Q: What does PBEsol give for the (101) surface of AgCu9 (P4/mmm) (7.7 Å film)?
A: The surface energy per unit area is 1.76 J/m^2.

Task: estimate the SevenNet-0 (machine-learned potential) result for a (10-10) slab of intermetallic Sr2MgNiIn6 (No. 164) (slab thickness = 17.9 Å).
Answer: surface energy per unit area 0.37 J/m^2